A (100) slab of copper germanide (I4/mmm) (14.7 Å film) was studied in HSE06, where its computed electronic band gap equals 0.00 eV.